First-principles data

| formula | space group | case | method | remark | result |
|---|---|---|---|---|---|
| monoclinic Ba$_2$MgB$_2$S$_6$ | C2/m | - | HSE06 | - | cell parameter a 11.43 Å; b-axis lattice constant 6.418 Å; unit-cell edge length c 7.711 Å |
| hexagonal Fe$_{11}$Co | P$\bar{6}$m2 | Al-for-Fe substitution (site 6 of 6), 9.09% Al doping | r2SCAN | - | cell parameter a 2.563 Å; unit-cell edge length c 25.76 Å; per-atom volume change ΔV/V$_0$ 23.79 % |
| α-tantalum hemicarbide | P$\bar{3}$m1 | Rh-for-Ta substitution, substituted fraction x = 1/18 | r2SCAN | - | cell parameter a 3.104 Å; unit-cell edge length c 4.917 Å; average of the 3 shortest interatomic distances from the doping site 2.231 Å; per-atom volume change ΔV/V$_0$ -0.871 % |
| rock-salt PbSe | Fm-3m | Te substituting for Pb, 1 in 16 | r2SCAN | - | cell parameter a 6.171 Å; average of the 6 shortest interatomic distances from the doping site 3.092 Å; per-atom volume change ΔV/V$_0$ -0.553 % |
| rhombohedral La$_8$SbP$_3$Te$_4$ | R$\bar{3}$m | Se-for-P substitution, substituted fraction x = 1/6 | r2SCAN | - | cell parameter a 8.898 Å; unit-cell edge length c 22.38 Å; average of the 6 shortest interatomic distances from the doping site 3.103 Å; per-atom volume change ΔV/V$_0$ 0.202 % |
| B2 MnPd | Pm$\bar{3}$m | Cr-for-Mn substitution, substituted fraction x = 1/16 | r2SCAN | - | cell parameter a 3.108 Å; average of the 8 shortest interatomic distances from the doping site 2.711 Å; per-atom volume change ΔV/V$_0$ 0.032 % |
| hexagonal ScAuAl | P$\bar{6}$2c | Zn-for-Au substitution (next to 6 Al and 3 Sc), substituted fraction x = 1/12 | PBEsol | doubtful: the k-mesh, or the interpolation on it, may be too coarse | cell parameter a 7.109 Å; unit-cell edge length c 7.408 Å; average of the 9 shortest interatomic distances from the doping site 2.674 Å; per-atom volume change ΔV/V$_0$ -0.542 % |
| tetragonal Ru$_2$Al$_3$ | I4/mmm | Pb-for-Ru substitution, substituted fraction x = 1/18 | r2SCAN | - | cell parameter a 3.099 Å; unit-cell edge length c 14.41 Å; average of the 14 shortest interatomic distances from the doping site 2.907 Å; per-atom volume change ΔV/V$_0$ 2.340 % |
| tetragonal Ca$_2$Pd$_3$AuSi$_4$ | P$\bar{4}$m2 | - | r2SCAN | - | cell parameter a 4.242 Å; unit-cell edge length c 9.852 Å |
| orthorhombic ordered BaCu$_2$As$_{0.5}$Sb$_{1.5}$ | C222 | - | r2SCAN | - | cell parameter a 6.544 Å; b-axis lattice constant 6.547 Å; unit-cell edge length c 10.62 Å |
| SrCa3Sn4O12 | Pm | - | r2SCAN | - | cell parameter a 5.567 Å; b-axis lattice constant 7.949 Å; unit-cell edge length c 5.700 Å |
| triclinic RhSi$_3$As$_2$ | P1 | - | r2SCAN | - | cell parameter a 5.245 Å; b-axis lattice constant 5.694 Å; unit-cell edge length c 7.748 Å |